compound; symmetry; case; functional; remark; maximum zone-center phonon frequency (no LO-TO splitting) [cm^-1]; observed
In5AlN4As2; Cm; -; PBEsol; without LO-TO splitting; 643; -
indium monoselenide; -; nanosheet; PBEsol; without LO-TO splitting; 230; -
MgCuP; Pnma; +2% biaxial strain in the (100) plane; PBEsol; without LO-TO splitting; 329; -
Ga2AlAs2Sb; Imm2; -; r2SCAN; without LO-TO splitting; 362; -
titania; #154; -; PBEsol; without LO-TO splitting; 975; TiO2 (rutile, P42/mnm): highest zone-centre phonon = 826 cm⁻¹ (B2g, highest Raman-active mode)
platinum diselenide; -; nanosheet, -0.75% equibiaxial in-plane strain; PET-OMat-S (machine-learned potential); without LO-TO splitting; 222; -
ordered Mg0.25Cd0.75S0.5Se0.5; #38; -; SevenNet-0 (machine-learned potential); without LO-TO splitting; 287; -
Ag2CuAl; #123; -; MACE-MPA-0 (machine-learned potential); without LO-TO splitting; 232; -
Pd3Ag3Sn2; #25; -; MACE-MPA-0 (machine-learned potential); without LO-TO splitting; 158; -
ordered Ge2Al0.5In0.5N; #187; -; PET-OMAD-S (machine-learned potential); without LO-TO splitting; 585; -
K5PS4Cl2; #38; -; PBE; without LO-TO splitting; 519; -
Ti6BSnSi; #174; -; PET-OMat-S (machine-learned potential); without LO-TO splitting; 554; -